Computed values

When titanium tribromide in R-3, rhombohedral is calculated with DFT-r2SCAN, the total magnetic moment per atom is 0.25 μB per atom.